DFT results

r²SCAN predicts that Sn6CaSr [No. 123] has a plasma frequency of 4.54 eV, a rms Fermi velocity of 9.12 ×10⁵ m/s, a resistivity times mean free path of 23.6 ×10⁻¹⁶ Ω m², a lowest plasma frequency of 4.53 eV, a highest plasma frequency of 4.55 eV and a resistivity times mean free path along best axis of 23.6 ×10⁻¹⁶ Ω m².